First-principles data

GGA-PBE run on C2 Sc1 (space group P6/mmm, no. 191) finished: volume = 8.5 Å³/atom